Simulation summary

1. Na2S (space group P63/mmc): HSE06 theoretical least direct gap 2.80 eV
2. ordered Cs0.5Li0.5MnAs (space group P4mm), transition: Néel: r2SCAN+rVV10 fit to orders, Monte Carlo Néel temperature by the fit to orders 398 K
3. Sr (space group Fm-3m), no spin: r2SCAN+D3 energy of formation 0.01 eV/atom
4. LiRhAs (space group P4/nmm): r2SCAN net moment 0.00 μB/atom
5. alpha-Na3Hg: PBE net moment 0.00 μB/atom
6. SrFeScO4 (space group Pmn21): r2SCAN+U+rVV10 density 3.88 g/cm³
7. SnTc2O6 (space group C2/m): r2SCAN largest atomic moment 1.13 μB, magnetisation 0.00 T, lead of parallel spins over the best other order -295 meV per magnetic atom
8. Hg3Te2Cl2 (space group I213): r2SCAN+D4 density 7.47 g/cm³, energy above competing phases -53 meV/atom; vs experiment: density = 7.12 g/cm³ (powder)